Simulation summary

According to RPBE//rev-vdW-DF2, the formation of Hacac* and Rh(acac)* from Rh(acac)2* and H* on Rh(100) (Hacac: acetylacetone (enol), acac: acetylacetonate) (remark: this method puts whole depositions too far uphill) has a reaction energy for separately adsorbed reactants and products of -0.42 eV.